Calculated properties

zinc-blende gallium monoarsenide (No. 216), copper replacing gallium adjacent to an arsenic vacancy, in the q = -1 charge state / r²SCAN (remark: the vacancy's electrons may be shared out unevenly) / avg. Bader charge (2 Ga sites, 2.8 Å from defect center): 0.45 e / avg. Bader charge (3 As sites, 2.9 Å from defect center): -0.61 e / atoms-in-molecules (AIM) charge of one gallium atom 3.5 Å from the defect's center: 0.59 e / avg. Bader charge (2 As sites, 4.0 Å from defect center): -0.64 e / avg. Bader charge (4 Ga sites, 4.1 Å from defect center): 0.66 e / avg. Bader charge (2 As sites, 4.2 Å from defect center): -0.66 e
monoclinic HfO2 (P21/c), vanadium (V, which isn't a vacancy) on Hf's site, charge -2, spin 3/2, about C1 symmetry, nucleus: O with 3 Hf at 2.09 to 2.21 Å and 1 V at 2.28 Å, 2.28 Å from the atom with the most spin / HSE / ¹⁷O A_iso: -1.77 MHz / anisotropic ¹⁷O hyperfine coupling constant b (A∥ = a + 2b): 0.58 MHz / oxygen-17 quadrupole coupling constant (QCC): 0.43 MHz / nuclear quadrupole coupling asymmetry η: 0.42 / net spin within the atom's Voronoi cell: 0.031 electrons / p-orbital spin population in the atom's PAW sphere: 0.004 electrons
Ge(100)-(2×1) passivated with one F per dimer atom (two per dimer), etch step (*Ge)2(*GeF)GeF + F(g) → (*Ge)(*GeF)GeF2 + *Ge• (F• breaking the Ge-Ge back bond), 1.28 nm² supercell / r2SCAN+rVV10 (remark: this method missed its lab check on barriers; no saddle was found; semilocal DFT tends to lower or remove radicals' barriers) / forward activation energy, relative to the initial state (IS): 0.00 eV
short-circuited TiN(111)/Pca2_1-ZrO2(001)/TiN(111) heterostructure with each electrode terminated by its Ti plane, 8 cation planes thick, rock-salt TiN strained to fit the film, abrupt single-domain model, polarization counted from cubic fluorite, with 1/2 O added and 1/2 H added for each outermost cation at its top interface, polarized toward the top interface, at the interface that the polarization points toward / r2SCAN+rVV10 (remark: not checked against measurements; the film reconstructed here) / d_int (last cation plane of the film to first plane of the electrode): 2.73 Å / intralayer buckling of the electrode's 1st layer: 0.21 Å / net charge of the nearer electrode half by Bader partitioning, normalised to interface area: 9.55 e/nm² / average Bader charge per H atom in the film's outermost H layer: -0.66 e / average Bader charge per O atom in the film's outermost O layer: -1.40 e / maximum H–cation rumpling at the film's termination (positive for H outward): 1.53 Å
gaseous RhCp(CO)(NCMe), name: (acetonitrile)(carbonyl)(cyclopentadienyl)rhodium / binary-encounter-Bethe (BEB) theory on G0W0 levels//ωB97X-D3(BJ) (remark: not checked against measurements) / maximum total electron ionization cross section σ_max: 30.7 Å² / position of the maximum in the electron ionisation cross-section: 74 eV
zinc-blende gallium monophosphide, aluminum interstitial, in the q = +1 charge state / PBEsol (partly with r2SCAN force constants) + T-matrix (remark: not checked against measurements; the defect's scattering is probably a little low; a charged defect's resonance can depend on the cell's size) / lowest-lying phonon scattering resonance frequency, phase-shift derived, sharp or broad: 2.0 THz
Ga on Hf's site near the interface of amorphous HfO2 on amorphous InGaZn4O7, 1.0 Å into the amorphous HfO2 from interface 1, at a site bonded to 7 O / HSE (remark: one site in one model; shallow levels aren't counted; includes a wider rearrangement of the stack) / stable charge state at the VBM of amorphous InGaZn4O7: 1 e / stable charge state at the CBM of amorphous InGaZn4O7: -1 e
reaction TiCl4* → TiCl3* + Cl* on Al-terminated γ-TiAl(110) precovered with 8.8 Cl per nm², supercell area of 1.37 nm² / optB88-vdW//rev-vdW-DF2 (remark: the same calculation in rev-vdW-DF2 missed its lab check on clean surfaces' barriers; the layer has a lower arrangement that the search missed; the surface itself rearranges; the layer rearranges into a higher form than its reference, and a lower one may exist; the search may have missed a lower arrangement of the layer; may include a further rebuilding of the surface; the layer is metastable; only an estimate, as no saddle converged; it binds differently on the clean surface) / transition-state destabilization relative to the clean surface, both energies referenced to the gas (positive = less stable): 4.13 eV
gas-phase formation of SiHF3 and CH4 from SiHF2CH3 and HF by protonolysis / ωB97X-D3(BJ) / singlet TS entropy relative to isolated reactants (T = 298 K, p = 1 bar): -148.4 J/(mol K) / ZPE contribution to ΔH‡ relative to the separated reactants on the singlet surface: 0.8 kJ/mol
strontium-doped Hf0.5Zr0.5O2 in the polar Pca2_1 phase, Sr on 6.25% of cation sites with compensating V_O on 3.12% of O sites, epitaxially strained to the (111) plane of the polar phase at -2% biaxial strain, in its own lowest-energy orientation, single Hf15Zr15Sr2O62 SQS / GGA-PBEsol (remark: not checked against measurements) / shortest lattice parameter of the pseudocubic cell: 5.020 Å / intermediate pseudo-cubic cell parameter: 5.088 Å / longest pseudocubic lattice parameter: 5.224 Å
scandium-doped Hf0.25Zr0.75O2 in the polar Pca2_1 phase, Sc on 12.5% of cation sites with compensating V_O on 3.12% of O sites, σ = 0, single SQS configuration, Zr21Hf7Sc4O62 / HSE (remark: not checked against measurements; the polar phase is strongly distorted) / lattice constant a: 5.231 Å / lattice constant b: 5.054 Å / unit-cell dimension along the c axis: 5.094 Å
beta-gallium sesquioxide, carbon replacing oxygen adjacent to zirconium replacing gallium, most stable geometry for each charge state / DD-r2SCAN (remark: the pair may not be bound; its two charges lie on unlike sites or axes; not checked against measurements) / trap level Et − Ev (−1/+1): 3.97 eV / ∂(ε(+1/-1) − E_VBM)/∂P: 18 meV/GPa / pressure coefficient of EC − ε(+1/-1): 26 meV/GPa
near-interface dangling-bond defect on a Si atom bonded to three O atoms, in SiO2 on (001) silicon (model 3), 3.6 Å into the amorphous SiO2 from interface 2, total charge 0, reaction: Si-H + H2O → Si-OH + H2 / RPBE (remark: one path at one site in one model; not checked against measurements) / forward energy barrier: 1.41 eV / activation energy for the reverse reaction, Ea,r: 2.08 eV / reaction energy: -0.66 eV
the aqueous equilibrium [Ir(H2O)6]³⁺ + C2H7NO ⇌ [Ir(C2H7NO)(H2O)4]³⁺ + 2 H2O, ligand, in any protonation state: ethanolamine / r2SCAN-D4/SMD//B3LYP-D4 with 12 explicit outer waters (remark: the same calculation in ωB97M-V/SMD missed its lab check; the method's mean absolute error on like measurements is 2.9 log units) / log10 of the association constant at 25 °C: 11.4
hydroxylated bixbyite In2O3(111) with 3.4 bridging OH/nm², reaction O-H* + O-In(acac)2* → (O)2In(acac)* + Hacac (later ligand exchange; following O-H* + In(acac)3 → O-In(acac)2* + Hacac; the grafted In is bonded to one O and one OH of the surface), 1.78 nm² supercell / r2SCAN+rVV10 / Bader charge of the reacting H atom at the transition state: 0.65 e / Bader charge of the reacting In atom at the transition state: 1.97 e
amorphous indium gallium zinc oxide with an atomic ratio of In:Ga:Zn = 2:1:3, O atom (bonded to 3 In and 1 Zn; 3.91 Å from the defect) at interstitial H (charge -1; as H on metal; nearest metals Zn at 1.6 Å, In at 1.9 Å, In at 3.1 Å, In at 3.3 Å and Zn at 3.5 Å) / r²SCAN (remark: not checked against measurements; a learned potential made the glass; usually not the lowest form at this charge; without the cell's charged background, about 0.2 eV higher per unit of positive charge; with the core hole its sign may differ) / initial-state O 1s core-level binding energy shift relative to the O average in the defect-free film: 0.10 eV / O 1s binding energy shift without final-state effects, relative to the same atom in the absence of the defect: 0.06 eV